DFT results

We ran PBEsol on Rb₃AuI₂ in I4/mmm, no. 139 and found that its electron effective mass is 0.58 m_e. We ran PBEsol+D3(BJ) on AgBC₄P₄ in P4̄3m, no. 215 and found that its electron effective mass is 1.77 m_e. When In₂Ga₃BP₆ in Pmm2, no. 25 is calculated with HSE06, the electron effective mass is 0.41 m_e. When ordered NaAl₀.₅In₀.₅H₄ in Amm2, no. 38 is calculated with r2SCAN+D3(BJ)-ATM, the electron effective mass is 0.66 m_e. We ran r2SCAN+SOC on Na₂AcYS₄ in P2/m, no. 10 (remark: doubtful) and found that its electron effective mass is 0.58 m_e. When Sr₂AuP in R3m, no. 160 is calculated with TASK, the electron effective mass is 0.46 m_e. We ran r2SCAN+D3(BJ) on Zr₂TeSe₃Cl₄ in Cm, no. 8 and found that its electron effective mass is 0.46 m_e. We ran r²SCAN on RbSnInBr₆ in P312, no. 149 and found that its electron effective mass is 0.93 m_e.